| Formula | Symmetry | Functional | Enthalpy of formation [eV per atom] |
|---|---|---|---|
| TiSiC$_{2}$ | No. 160 | PBEsol | -0.09 |